With HSE06, we obtain for C incorporated on the Al sublattice next to Cl incorporated on the O sublattice in alpha-Al₂O₃ (R3̄c) (charge +1, spin 1/2, about C1 symmetry, nucleus: Al with 6 O at 1.85 to 2.17 Å, 2.8 Å from the atom with the most spin) (remark: the isotropic part lacks core polarization) a smallest-magnitude principal component of A(²⁷Al) of 10.3 MHz, a principal ²⁷Al hyperfine coupling of second-largest magnitude of 10.6 MHz and a largest-magnitude principal component of A(²⁷Al) of 14.1 MHz. Calculations on Zr incorporated on the Al sublattice next to Zr incorporated on the Al sublattice in AlN (charge -1, spin 1/2, about Cs symmetry, nucleus: Al with 4 N at 1.88 to 1.90 Å, 5.4 Å from the atom with the most spin, mean of 2 alike) with HSE06 (remark: the isotropic part lacks core polarization) yield a smallest-magnitude principal component of A(²⁷Al) of 5.87 MHz, a principal ²⁷Al hyperfine coupling of second-largest magnitude of 5.90 MHz and a largest-magnitude principal component of A(²⁷Al) of 7.17 MHz.